DFT results

Formula, Symmetry, System, expt., Method, Result
rhodium oxyhydroxide, Cmc2₁, no spin, -, r2SCAN+U+rVV10, density 6.06 g/cm³
Cu₂Li₄S₃, Fmmm, -, -, r2SCAN+rVV10, density 2.89 g/cm³; energy above competing phases 42 meV/atom; cohesive energy 3.70 eV/atom
AlSb, F-43m, -, "density = 4.26 g/cm³ (300 K), cohesive energy = 3.6 eV per atom", PBE, density 4.09 g/cm³; energy above competing phases -174 meV/atom; cohesive energy 3.24 eV/atom
calcium nitride fluoride, R3̄m, -, -, r2SCAN, density 3.07 g/cm³; energy above competing phases -70 meV/atom; cohesive energy 4.72 eV/atom